DFT results

- cubic NaH (Fm-3m): GW (G0W0 from PBE) calculated band gap 6.06 eV
- rhombohedral HfZn3Al3 (R-3m): HSE06 calculated band gap 0.00 eV